Calculated properties

1. α-cristobalite SiO2(101) with 4.9 single silanols per nm², reaction OH* + NH3 → NH2* + H2O (surface group's replacement), 1.63 nm² cell: rev-vdW-DF2//r²SCAN+rVV10 (remark: not checked against measurements; a higher saddle may lie on the way) intrinsic activation energy (adsorbed state to transition state) 1.65 eV, saddle-point energy relative to the reactant asymptote 0.95 eV, E_a,rev (from adsorbed products) 1.23 eV
2. Si(110), with one H on each top Si atom, etch step (*Si)(*SiH)2Si• + HBr(g) → (*Si)(*SiH)2SiBr + H(g) (the dangling bond taking Br from HBr), 1.25 nm² cell: HSE06-D3(BJ)//r²SCAN+rVV10 with a CCSD(T) cluster correction (remark: this method missed its lab check on barriers; a lower path may exist; no saddle was found; semilocal DFT tends to lower or remove radicals' barriers) barrier height ΔE‡ above the adsorbed pre-reaction complex 0.36 eV
3. adatom-reconstructed clean Ge(111)-2×2, reaction SbH3(g) → SbH2* + H* (dissociative adsorption; SbH2 goes to the Ge adatom and H to the Ge rest atom) at an adatom and the nearest rest atom (bare Ge and bare Ge), lateral cell area of 1.66 nm²: RPBE//r²SCAN+rVV10 (remark: r2SCAN+rVV10 missed its lab check on barriers; a barrierless path may exist; a lower path may exist) ΔE‡ (from the adsorbed state) 0.29 eV, ΔE_TS with reactants at infinite separation as reference 0.43 eV, backward reaction barrier 1.22 eV, maximum uphill energy along the reaction pathway, from any state to any later one 0.43 eV
4. β-Si3N4(0001) with NH2 at 6.0 × 10¹⁴ cm⁻² and NH at 6.0 × 10¹⁴ cm⁻², reaction N-H* + BF3 → N-BF2* + HF (first ligand exchange), lateral cell size 1.50 nm²: HSE06-D3(BJ)//r²SCAN+rVV10 with a ωB97M-V cluster correction (remark: r2SCAN+rVV10 missed its lab check on barriers; a lower path may exist) intrinsic activation energy (adsorbed state to transition state) 1.73 eV, saddle-point energy relative to the reactant asymptote 0.31 eV, E_a,rev (from adsorbed products) 0.49 eV